DFT results

Formula & Case & Theory & Result \\
\hline
gaseous Cu(OMe) & name: methoxocopper & ωB97M-V//ωB97X-D3(BJ) & Cu-centred 4s character of the orbital holding the additional electron in the structurally relaxed anion 69 %; O-centred 2p character of the orbital holding the additional electron in the structurally relaxed anion 8 %; Cu-centred 3d character of the orbital holding the additional electron in the structurally relaxed anion 5 %; residual weight of the relaxed anion's extra-electron orbital after projecting out the occupied free-atom shells 15 %; excess-electron orbital RMS radius (optimised anion) 2.3 Å \\
gaseous Cu(N2) & name: (dinitrogen)copper & ωB97M-V//ωB97X-D3(BJ) & Cu-centred 4s character of the orbital holding the additional electron in the structurally relaxed anion 100 %; excess-electron orbital RMS radius (optimised anion) 2.2 Å \\
gaseous CuF & name: copper monofluoride & ωB97M-V//ωB97X-D3(BJ) & Cu-centred 4s character of the orbital holding the additional electron in the structurally relaxed anion 73 %; F-centred 2p character of the orbital holding the additional electron in the structurally relaxed anion 6 %; residual weight of the relaxed anion's extra-electron orbital after projecting out the occupied free-atom shells 16 %; excess-electron orbital RMS radius (optimised anion) 2.1 Å \\
gaseous CuCl(PH3) & name: chloro(phosphine)copper & ωB97M-V//ωB97X-D3(BJ) & Cu-centred 4s character of the orbital holding the additional electron in the structurally relaxed anion 24 %; H-centred 1s character of the orbital holding the additional electron in the structurally relaxed anion 23 %; P-centred 3p character of the orbital holding the additional electron in the structurally relaxed anion 18 %; P-centred 3s character of the orbital holding the additional electron in the structurally relaxed anion 6 %; residual weight of the relaxed anion's extra-electron orbital after projecting out the occupied free-atom shells 24 %; excess-electron orbital RMS radius (optimised anion) 3.0 Å \\